Calculated properties

compound  symmetry  case  functional  remark  result
amorphous InGaZnO_x (In/Ga/Zn molar ratio 4/1/1)  -  O atom (bonded to 2 In, 1 Ga and 1 Zn; 2.92 Å from the defect) at interstitial H (charge -1; as a hydroxyl; nearest metals Zn at 2.4 Å, In at 2.5 Å, Zn at 2.7 Å, In at 2.8 Å and In at 3.0 Å)  DFT-r2SCAN  such values missed their lab check; a learned potential made the glass; it may ionize in a larger cell; metals trap two of the electrons, and in HSE06 such forms are almost never as stable as charge +1  electric quadrupole coupling constant C_Q of the O-17 nucleus -2.46 MHz; ηQ 0.19
clean (0001) surface of hexagonal La2O3  -  N atom (bonded to 2 C, and to La of the surface) of intact adsorbed pyridine, surface coverage 0.83 nm⁻²  PBEsol ΔSCF on r²SCAN+rVV10 geometries  not checked against measurements; a little less sure, as it converged slowly  ΔEB(N 1s) vs. N bonded to 2 C in the free pyridine molecule -0.39 eV
bilayer of H-WSTe (S-W-Te from the bottom) on H-WSTe (Te-W-S from the bottom) in AbA BcB stacking  -  stacking sequence read from the bottom up, capital letters denote anions  DFT (LDA)  not checked against measurements  E_VBM − E_vac (top side) -3.744 eV; energy of the conduction band bottom with the top-side vacuum level set to zero -3.468 eV
gaseous germanium tetrabromide (GeBr4)  -  Ge atom (bonded to 4 Br), isolated molecule  all-electron r²SCAN ΔSCF on r²SCAN+rVV10 geometries  -  germanium 3d5/2 core-electron binding energy shift (ΔCEBE) from Ge bonded to 4 H in gaseous GeH4 1.95 eV
atomic H adsorbed on Co/Si-terminated CoSi(100) precovered with 1.3 iPr-amd per nm²  -  1.56 nm² cell, iPr-amd: N,N'-diisopropylacetamidinate  rev-vdW-DF2  this method missed its lab check on clean surfaces  formation energy with H2(g) as the reference state -0.25 eV
WF6(ads) → WF5(ads) + F(ads) on WSi2(112) (tetragonal, Si termination, H precoverage 7.2 nm⁻²)  -  simulation cell of 1.24 nm² in the surface plane  rev-vdW-DF2  this method missed its lab check on clean surfaces' barriers; the layer rearranges into a higher form than its reference, and a lower one may exist; any barrier to entering the layer is left out; only an estimate, as no saddle converged  saddle-point energy with respect to the gaseous reactant -0.25 eV
α-cristobalite SiO2(101) with 4.9 OCH3 per 100 Å²  -  etch step (*O)3Si(OCH3) + HF(g) + HF(g) → (*O)3SiF + CH3OH(g) + HF(g) (HF replacing OCH3, with a second HF as the proton's relay), periodic slab with a lateral area of 1.63 nm²  RPBE//r²SCAN+rVV10  r2SCAN+rVV10 missed its lab check on barriers  reaction barrier measured from the adsorbed initial state 1.33 eV; ΔETS vs. isolated reactants 0.82 eV; E(TS) − E(adsorbed products) 1.80 eV; overall energy barrier (largest increase from any state to a subsequent one, including desorption) 1.33 eV
Me2AlOiPr adsorbed on the clean Pd(111) surface  -  molecular adsorption, coverage 0.95 nm⁻²  rev-vdW-DF2  partly dissociated, with a bond stretched by over 18%  min. d(Al–Pd), adsorbate Al to surface Pd 2.43 Å
reaction Cu(CF2C(O)CHC(CF3)O)(hfac)* → Cu(CF2C(O)CHC(CF3)O)* + hfac* on Al/Cu-terminated η2-CuAl(001) (axes b < c < a)  -  hfac: hexafluoroacetylacetonate  harmonic transition-state theory on r²SCAN+rVV10//rev-vdW-DF2  the same calculation in rev-vdW-DF2 missed its lab check on barriers; only an estimate, as no saddle converged; further bonds break past the saddle  base-10 logarithm of the forward reaction rate constant in s⁻¹ at 200 °C 6.4; base-10 logarithm of the forward reaction rate constant in s⁻¹ at 300 °C 7.6; base-10 logarithm of the forward reaction rate constant in s⁻¹ at 400 °C 8.4; log10 kb (s⁻¹ per site, unit coverages) at 300 °C 3.8
clean (111) surface of Rh  -  reaction Ta(NMe2)5 → Ta(NMe2)4* + NMe2* (dissociative adsorption), 0.99 nm² slab cell  rev-vdW-DF2//r²SCAN+rVV10  r2SCAN+rVV10 missed its lab check on barriers; crowded by its periodic images; its electronic state is in doubt; r2SCAN+rVV10's magnetism here may be an artefact  activation energy with respect to the adsorbed reactant 0.08 eV; energy of the transition state above the separated reactants -1.59 eV; energy barrier of the reverse step 0.03 eV; effective energy barrier (largest climb from any state to any later state on the path) 0.08 eV
freestanding (100)-oriented ZrO2 thin film 6 cation layers thick, cut from the ferroelectric orthorhombic Pca2_1 phase  -  polar along c, 1×2 lateral cell, bare faces, 2 Sc for Zr with 1 O vacancy per 51 Å², dopants in the innermost layers  r²SCAN+rVV10  not checked against measurements; includes a rearrangement of a face  solution energy of scandium for host + bixbyite Sc2O3 → Sc-doped host + monoclinic ZrO2 0.616 eV per Sc; magnitude of the doping-induced change in the vacuum-level step 0.20 eV
amorphous InGaZnO_x (In/Ga/Zn molar ratio 10/1/1)  -  10 O atoms (those within 4 Å of the defect) at an O vacancy (charge 0; the missing O was bonded to 4 In; nearest metals In at 1.4 Å, In at 2.1 Å, In at 2.2 Å, In at 2.5 Å and In at 3.8 Å)  DFT-r2SCAN  not checked against measurements; a learned potential made the glass; it may ionize in a larger cell  average defect-induced change in the initial-state O 1s binding energy of the same atoms 0.00 eV
AlAs  -  aluminum-on-arsenic antisite defect (AlAs), total magnetization (μB): 2 for q = 0, 1 for q = -1  HISS + one-dimensional multiphonon theory with HSE06 coupling  from an extrapolated curve; other routes probably dominate; such values missed their lab check badly, and real capture can be far faster  electron capture cross section by direct multiphonon emission at 300 K for the defect in charge state 0 1.5e-20 cm²
reaction 0.6071 Mo5Si3(s) + SiH3N(CH3)2(g) → 1.036 MoSi2(s) + 1/4 Si3N4(s) + 2 MoC(s) + 9/2 H2(g)  -  -  r²SCAN+rVV10//rev-vdW-DF2  not checked against measurements  electronic reaction energy ΔEr -1.34 eV; ΔrG at 200 °C, pi = 1 bar for every gas -3.61 eV; ΔrG at 300 °C, pi = 1 bar for every gas -3.93 eV; ΔrG at 400 °C, pi = 1 bar for every gas -4.26 eV
bare Cu(100) slab  -  surface Cu atom (bonded to 8 Cu, and to C and Al of the adsorbate; 0.2 Å above the adsorbate-free surface's top heavy atom) beside the adsorbed product of the step AlMe3 → AlMe2* + Me*, surface coverage 0.99 nm⁻²  r²SCAN+rVV10  the product may have lower forms  length of the shortest copper–copper bond 2.55 Å; longest Cu-Cu bond distance 2.59 Å; substrate–adsorbate bond distance d(Cu–C) 2.38 Å; substrate–adsorbate bond distance d(Cu–Al) 2.51 Å
TiB2  P6/mmm, #191  rhenium-on-titanium substitution (ReTi)  optB86b-vdW on r²SCAN geometries  not checked against measurements; may not be converged with the cell's size  defect formation energy of dissolved Re, chemical potentials fixed by bulk Re and bulk Ti 3.17 eV
amorphous InGaZnO_x (In/Ga/Zn molar ratio 2/3/1)  -  O atom (bonded to 1 In and 2 Ga; 2.57 Å from the defect) at interstitial H (charge -1; as H on metal; nearest metals In at 1.9 Å, In at 2.0 Å, Ga at 2.7 Å, In at 3.1 Å and Zn at 3.2 Å)  DFT-r2SCAN  such values missed their lab check; a learned potential made the glass; usually not the lowest form at this charge; includes a lasting rearrangement of the glass  electric quadrupole coupling constant C_Q of the O-17 nucleus 5.28 MHz; ηQ 0.63
HfO2  Pca21  C on O's site next to La on Hf's site, in its lowest form at each charge  DFT-HSE06  not checked against measurements  shift of the defect formation energy on -1.5% hydrostatic volume change, q = -1, Fermi level pinned at the valence band maximum 356 meV; shift of the defect formation energy on +1.5% hydrostatic volume change, q = -1, Fermi level pinned at the valence band maximum -338 meV; change in defect formation energy at -2% biaxial strain in the (001) plane for charge state -1, with the Fermi level at the VBM 410 meV; change in defect formation energy at +2% biaxial strain in the (001) plane for charge state -1, with the Fermi level at the VBM -385 meV; formation energy relative to the unstrained crystal at -1% strain under [100] uniaxial stress, charge -1, Fermi energy at the valence band edge 101 meV; formation energy relative to the unstrained crystal at +1% strain under [100] uniaxial stress, charge -1, Fermi energy at the valence band edge -95 meV
GaP  -  platinum-on-gallium substitution (PtGa), charge -2, spin 1/2, about Cs symmetry, nucleus: P with 4 Ga at 2.35 to 2.38 Å, 5.88 Å from the atom with the most spin  PBEsol on HSE06 geometries  the isotropic part lacks core polarization; in a test radical the isotropic part was over 25% off the all-electron value  isotropic ³¹P hyperfine coupling constant 38.8 MHz; b(³¹P) (A∥ = a + 2b) 3.84 MHz
amorphous In-Ga oxide (In:Ga = 1:5)  -  Ga atom (bonded to 4 O; 3.00 Å from the defect) at an O vacancy with one H 3.2 Å away (charge -1; as H on metal; the missing O was bonded to 3 Ga; the metals nearest to the vacant site are Ga at 1.6 Å, In at 1.8 Å, Ga at 2.1 Å, Ga at 3.1 Å and Ga at 3.4 Å)  DFT-r2SCAN  such values missed their lab check; a learned potential made the glass; metals trap two of the electrons, and in HSE06 such forms are almost never as stable as charge +1  gallium-71 quadrupolar coupling C_Q -19.6 MHz; ηQ 0.37
amorphous Al2O3 film on amorphous SiO2  -  O vacancy with added 2 H (charge +4; 1.4 Å into the amorphous Al2O3 from the interface; nearest its centre are O at 1.8 Å, H at 2.2 Å and O at 2.2 Å) in a stack  PBEsol on HSE06 geometries  atoms' shifts narrowly missed their lab check; one small model of the interface; includes a wider rearrangement of the stack; an unsure alignment; the passivant doesn't stay bonded at the defect  defect-induced initial-state Al 2p CLS of a single atom at 4.3 Å from the centre of the defect 2.59 eV; defect-induced initial-state O 1s CLS of a single atom at 4.5 Å from the centre of the defect 1.95 eV; defect-induced initial-state Al 2p CLS of a single atom at 4.8 Å from the centre of the defect 1.98 eV; defect-induced initial-state O 1s CLS of a single atom at 4.8 Å from the centre of the defect 1.60 eV; defect-induced initial-state Al 2p CLS of a single atom at 5.7 Å from the centre of the defect 1.66 eV; defect-induced initial-state O 1s CLS of a single atom at 5.7 Å from the centre of the defect 1.21 eV
4H-SiC  P63mc, #186  defect pair of a vanadium-on-silicon substitution and a chlorine-on-carbon substitution, 4H polytype, charge 0, spin 1, on the quasi-cubic site of C and the quasi-cubic site of Si, about Cs symmetry, nucleus: Si with 4 C at 1.84 to 1.93 Å, 2.7 Å from the atom with the most spin, mean of 2 alike  DD-PBE0 on HSE06 geometries  the isotropic part lacks core polarization  ²⁹Si isotropic hyperfine coupling constant -18.8 MHz; ²⁹Si anisotropic hyperfine parameter b (with A∥ = a + 2b) -0.79 MHz
wurtzite ZnO  P63mc  Ag on Zn's site next to Sn on Zn's site, charge +2, spin 1/2, about C1 symmetry  DFT-HSE06  -  total net spin on silver atoms 0.43 electrons; total net spin on oxygen atoms 0.55 electrons; total net spin on tin atoms 0.00 electrons; total net spin on zinc atoms 0.02 electrons
gas-phase oxidative addition of SiH2Cl2 to IrCl3 to form IrH(SiHCl2)Cl3  -  -  CCSD(T)//ωB97X-D3(BJ)  the same calculation in ωB97M-V missed its lab check on activation energies; strong spin-orbit coupling is left out; its basis overbinds saddles with such heavy atoms, so the barrier is probably too low  ΔHTS (T = 298 K, triplet, step 2/2, rel. to separated reactants) -57.9 kJ/mol